ordered Sr$_{0.5}$Ca$_{0.5}$CoO$_{2}$ (space group I4/mmm), +1.5% biaxial strain in the (110) plane; MACE-MPA-0 (machine-learned potential); volume 13.3 Å³/atom
BeCd$_{2}$SeTe$_{2}$ (space group P3m1); DFT-PBE; hole mass (harmonic mean over directions) 0.223 m_e; shear modulus (Hill average) 17.75 GPa; Young's modulus (Hill average) 46.88 GPa; elastic constant C11 66.37 GPa; elastic constant C12 28.65 GPa
EuH$_{2}$ (space group Fm$\bar{3}$m); DFT-r2SCAN; lowest optical phonon at the zone centre (negative if imaginary) 734.5 cm⁻¹
Ca2AuN (space group Fm-3m), at 10 GPa; WC; computed band gap 0.22 eV
ZrSc$_{2}$BaO$_{6}$ (space group P4/mmm), on the lattice of BaAl2ZrO6; DFT-r2SCAN; mean distance to the nearest neighbour 2.010 Å; mean distance from the Sc site to its 6 nearest neighbours 1.894 Å
NaNF$_{6}$ (space group Fm$\bar{3}$m); DFT-PBEsol (remark: doubtful); static dielectric constant 7.8
SnSi7 (space group Pm), -0.5% biaxial strain in the (001) plane; PET-MAD-S 1.6 (machine-learned potential); volume 21.6 Å³/atom
Be$_{3}$Na$_{2}$S$_{4}$ (space group P$\bar{6}$m2); rSCAN (remark: doubtful: it includes the strain energy of another functional's geometry); formation energy -1.13 eV/atom
TaZrN2 (space group P-6m2); PET-OMat-S (machine-learned potential); lowest optical phonon at the zone centre (negative if imaginary) 143.7 cm⁻¹
ordered GeSe$_{0.5}$S$_{0.5}$ (space group Pmc2$_{1}$), +2.4% biaxial strain in the (001) plane, other dimensions held; rev-vdW-DF2; mean distance to the nearest neighbour 2.492 Å; shortest distance from Ge to its first shell of neighbours 2.426 Å; longest distance from Ge to its first shell of neighbours 2.609 Å
galaxite (Al$_{2}$MnO$_{4}$); DFT-PBE; largest spin moment on one atom 4.254 μB; vs measured: ordered moment 3.58 μB (spinel, for Mn, 4.2 K, tetrahedral site, inversion 0.042, not corrected for inversion, neutron diffraction)
Y$_{3}$KS$_{3}$TeSe (space group P$\bar{6}$); SevenNet-0 (machine-learned potential); volume 41.9 Å³/atom
AuPd$_{2}$AgGe$_{2}$ (space group P3m1), on the lattice of AgPd2AuSn2; DFT (LDA); computed band gap 0.00 eV
cubic Ag$_{2}$O, +1.6% biaxial strain in the (001) plane; MACE-MPA-0+D3(BJ) (machine-learned potential); energy relative to the unstrained cell 0.140 meV/atom; mean in-plane stress, positive in tension 0.073 GPa
ordered ScIn$_{0.5}$Ga$_{0.5}$O$_{3}$ (space group R3), +1% biaxial strain in the (11-20) plane; DFT-PBE; computed smallest direct gap 3.851 eV
TaInCa$_{2}$O$_{6}$ (space group P4/mmm); DFT (LDA); computed smallest direct gap 2.671 eV
rock salt TiN, +3% biaxial strain in the (001) plane, other dimensions held; DFT-PBE; lowest optical phonon at the zone centre (negative if imaginary) 415.4 cm⁻¹
Al$_{3}$PAsSb (space group Imm2); PET-MAD-S 1.6+D3(BJ) (machine-learned potential); formation energy -0.46 eV/atom
TaPtAl2 (space group I4/mmm), on the lattice of TaNiAl2; DFT-PBEsol; density of states within about 0.2 eV of the Fermi level 0.487 states/eV per atom; mean Fermi velocity 4.146 10⁵ m/s
Pb$_{3}$S$_{2}$Se (space group P$\bar{3}$m1); DFT-r2SCAN; volume 27.3 Å³/atom
InSc$_{3}$B (space group Pm$\bar{3}$m), on the lattice of Sc3InN; PW91; density of states within about 0.2 eV of the Fermi level 0.919 states/eV per atom
CdTe (space group P6$_{3}$/mmc); PW91; density of states within about 0.2 eV of the Fermi level 0.202 states/eV per atom; mean Fermi velocity 4.636 10⁵ m/s
Ni$_{2}$RuGe (space group Fm$\bar{3}$m), on the lattice of RuNi2Cd; DFT-PBEsol; mean distance to the nearest neighbour 2.584 Å; mean distance from the Ge site to its 8 nearest neighbours 2.584 Å
CrOBr, two-dimensional structure, -1.5% biaxial strain in its plane; DFT-r2SCAN; net magnetic moment 1.00 μB/atom